First-principles data

We ran HSE06 on the N(Ga) defect in GaN (charge +1, spin 1/2, about C3v symmetry, nucleus: Ga with 4 N at 1.93 to 1.94 Å, 4.9 Å from the atom with the most spin) (remark: rough, as it's sensitive to the k-mesh; the isotropic part lacks core polarization) and found that its isotropic hf interaction constant a of ⁶⁹Ga is 6.62 MHz and its ⁶⁹Ga anisotropic hyperfine parameter b (A∥ = a + 2b) is 0.66 MHz.